r2SCAN+rVV10 run on Pt2NiCu9(0001) [P-3m1], 6.3 Å film (remark: doubtful) finished: E_vac − E_F = 5.1 eV
PBEsol run on Sr2Pt3NiAl4 [P-4m2], neutral Al-on-Sr antisite defect (Al_Sr), 30-atom cell, from the pure elements finished: defect formation enthalpy ΔH_f = 2.1 eV
SevenNet-l3i5 (machine-learned potential) run on Nb6Mo5Mn [Immm] finished: formation energy per atom = -0.1 eV per atom
PBEsol+DMFT run on CoSi [Pnma] finished: calculated E_gap = 0.0 eV
PBEsol run on Hf6Zn4InPb [I4/mmm] finished: polycrystalline longitudinal sound velocity = 3.791 km s⁻¹, transverse acoustic velocity v_T in polycrystalline form = 1.992 km s⁻¹, Debye temperature (elastic) = 249.5 K
r2SCAN run on Rb2RuCl4Br2 [I4/mmm], (100) surface, 7.1 Å film finished: ionization energy = 6.1 eV
PBEsol run on orthorhombic UB2C(001), 4.1 Å film finished: DOS near E_F (about ±0.2 eV) = 1.485 states/eV per atom
HISS run on BaOsF6 [R-3m] finished: calculated E_gap = 3.3 eV
optB86b-vdW run on Sc3Au2AlZn3 [Cm] finished: DOS near E_F (about ±0.4 eV) = 0.631 states/eV per atom
evGW@r2SCAN run on Zn4STe3 [Cm] finished: E_onset (α = 10 μm⁻¹) = 3.757 eV, reflectivity R(λ = 589 nm) = 23.27 %, n(589 nm) = 2.864, extinction coefficient κ (λ = 589 nm) = 0.027, n(193 nm) = 2.629, extinction coefficient κ (λ = 193 nm) = 3.007
PBEsol run on TiAuAl [Cmcm] finished: Hill-averaged shear modulus G_H = 61.55 GPa, E_Hill = 161.7 GPa, ν_VRH = 0.314, polycrystalline longitudinal sound velocity = 4.902 km s⁻¹, transverse acoustic velocity v_T in polycrystalline form = 2.554 km s⁻¹, Debye temperature (elastic) = 338.0 K
r2SCAN+SOC run on Ti4TaAl5(110) [P4/mmm], 7.9 Å film finished: DOS near E_F (about ±0.2 eV) = 0.887 states/eV per atom
r2SCAN run on Sc2TeS(11-20) [P63/mmc], 7.6 Å film finished: DOS near E_F (about ±0.4 eV) = 0.668 states/eV per atom
PBEsol run on Pd6Au3In2Sb(001) [Immm], 6.4 Å film finished: calculated E_gap = 0.0 eV
PBEsol run on Hf3Zr2CN4 [I4mm] finished: lowest zone-centre optic mode frequency (negative when imaginary) = 94.08 cm-1
HSE12s run on Zr2Co2Al(100) [Immm], 8.0 Å film finished: DOS near E_F (about ±0.2 eV) = 0.601 states/eV per atom
HISS+SOC run on Cs2HfCl4Br2 [C2/m], (100) surface, 19.1 Å film finished: calculated direct gap E_g,dir = 5.560 eV
HSE06 run on Hg2Zn3Se2Te3(11-20) [R3m], 8.6 Å film finished: calculated E_gap = 1.8 eV
PBEsol run on TiPdCuIn [F-43m], neutral Ti-on-Cu antisite, 32-atom cell, from the pure elements finished: defect formation enthalpy ΔH_f = 0.1 eV
r2SCAN run on Co3Si [P63/mmc], Ga substituting for Si, 1 in 6 finished: DOS near E_F (about ±0.4 eV) = 0.921 states/eV per atom, degree of spin polarisation around E_F = -60.93 %, cell spin magnetic moment = 23.74 μ_B, maximum site-projected spin moment = 1.442 μ_B
r2SCAN+rVV10 run on Cs3RbS2 [P-4m2], Se substituting for S, 1 in 16 finished: energy of substitution = 0.0 eV
r2SCAN run on Ba3Ca(110) [P4/mmm], 16.9 Å film finished: DOS near E_F (about ±0.2 eV) = 1.546 states/eV per atom
PBEsol run on V4Mo5(110) [I4/mmm], 6.5 Å film finished: E_vac − E_F = 4.8 eV
HSE06 run on AgIn8(100) [I4/mmm], 14.7 Å film finished: E_vac − E_F = 3.9 eV
PBEsol run on In2CuCl2Br2 [I4/mmm] finished: DOS near E_F (about ±0.4 eV) = 0.474 states/eV per atom
r2SCAN run on ScHfP2(11-20) [R-3m], 12.9 Å film finished: E_vac − E_F = 3.8 eV
BEEF-vdW run on Y4Ir3Au [P4/mmm] finished: average volume per atom = 21 Å³ per atom
r2SCAN run on LaMn2GeSi(100) [I4mm], 6.0 Å film (remark: doubtful) finished: surface formation energy = 1.5 J/m^2
WC run on TiPtNiZn [I-4m2] (remark: doubtful: the average over energy may be far from the value at the Fermi level itself, and can even change the other way) finished: DOS near E_F (about ±0.2 eV) = 0.619 states/eV per atom
MS-PBEl run on LaTa2Ru3 [P4/mmm], neutral Ru self-interstitial (Ru_i), 24-atom cell finished: DOS near E_F (about ±0.4 eV) = 0.610 states/eV per atom
OFR2 run on L12 CrNi3 finished: DOS near E_F (about ±0.4 eV) = 1.213 states/eV per atom, degree of spin polarisation around E_F = 58.28 %, maximum site-projected spin moment = 2.329 μ_B
PBEsol run on Cr3PtN [Pm-3m] (remark: not the ground state; doubtful) finished: DOS near E_F (about ±0.4 eV) = 1.252 states/eV per atom